Calculated properties

Compound & Symmetry & System & Theory & Remark & Result \\
\hline
MgCu2HfTe4 & I-42m & - & DFT-r2SCAN & - & shear modulus (VRH average) 13.88 GPa; aggregate Young's modulus Y (VRH) 38.07 GPa; elastic tensor component C11 61.30 GPa; elastic tensor component C12 43.30 GPa; elastic tensor component C13 41.80 GPa \\
tetragonal Mg3BN3 & P4/mmm, #123 & +0.75% isotropic strain within the (100) plane & DFT-HSE06 & - & computed smallest valence-to-conduction band gap at the same k-point 1.551 eV; ΔE vs. the undeformed cell 1.132 meV/atom; average in-plane stress (σxx + σyy)/2 (tensile > 0) 2.477 GPa \\
rhombohedral Al6N5Sb & R3, #146 & - & DFT-r2SCAN & - & enthalpy of formation -1.01 eV per atom \\
Hf4WMn5 & P4/mmm & - & PET-OMat-S (machine-learned potential) & - & elastic tensor component C44 52.17 GPa; Poisson's ratio (Voigt–Reuss–Hill average) 0.316; longitudinal wave velocity of the polycrystalline aggregate 4.426 km s⁻¹; transverse acoustic velocity vT in polycrystalline form 2.296 km s⁻¹; θD from the mean sound velocity 308.4 K \\
Mg5ZnS4Te2 & P3m1 & - & CAM-B3LYP & - & computed smallest valence-to-conduction band gap at the same k-point 4.413 eV \\
rhombohedral Sn3NbS7Se & R3m, #160 & - & DFT-PBEsol & - & volume 23.2 A^3/atom \\
tetragonal NiVBaP2 & I-4m2, #119 & - & DFT (LDA) & - & enthalpy of formation -0.95 eV per atom \\
triclinic C10H12O8 & P-1, #2 & - & DSH & - & computed smallest valence-to-conduction band gap at the same k-point 7.195 eV \\
cubic Co2Np & Fd-3m, #227 & - & PBEsol+SOC & doubtful: a missing or small moment may come from starting with too little spin, or none & total magnetic moment per atom 0.00 Bohr magnetons per atom \\
trigonal V2WTaS8 & P3m1, #156 & - & r²SCAN+D3(BJ) & - & total magnetic moment per atom 0.21 Bohr magnetons per atom \\
rhombohedral BiSc2LiO6 & R3, #146 & -1.5% isotropic strain within the (0001) plane & DFT-r2SCAN & doubtful & directional harmonic mean hole mass ⟨1/mh*⟩⁻¹ 1.922 m_e \\
CoNi7 & Fm-3m & - & DFT-PBEsol & doubtful & optical extinction coefficient at a wavelength of 589 nm 4.435 \\